We ran HSE06 with spin-orbit coupling on CdGa4Sb4Se (R3m, rhombohedral) and found that its overall share of the conduction edge's spins on one axis in HSE06 is 50 %, its excess of the least direct gap over the band gap with spin-orbit coupling in HSE06 is 0.00 eV, its valley splitting of the valence edge in HSE06 is 0.000 meV, its share of Rashba's pattern in the conduction edge's spins in HSE06 is 100 % and its share of Rashba's pattern in the valence edge's spins in HSE06 is 0.00 %.